First-principles data

BaSr2SnSe4 (space group Cm) was studied in r²SCAN, where its crystal density equals 4.78 g/cm3 and its cohesive energy of the solid equals 4.27 eV per atom. In experiments on Th(BH4)4 (P41212), the density is 2.59 g/cm³. Within r2SCAN+rVV10, Th(BH4)4 (space group I-42m) is found to have a crystal density of 3.20 g/cm3, a formation energy ΔEcp relative to the most competing phases of -82 meV/atom and a cohesive energy of the solid of 3.53 eV per atom. NiCoS4 (space group P2/m) was studied in r²SCAN, where its crystal density equals 4.53 g/cm3, its formation energy ΔEcp relative to the most competing phases equals 19 meV/atom, its cohesive energy of the solid equals 3.96 eV per atom and its N(EF) equals 0.22 per eV per atom. KLu2SbTe2 (space group P-3m1) was studied in r²SCAN, where its crystal density equals 6.58 g/cm3, its formation energy ΔEcp relative to the most competing phases equals 8 meV/atom and its cohesive energy of the solid equals 4.22 eV per atom.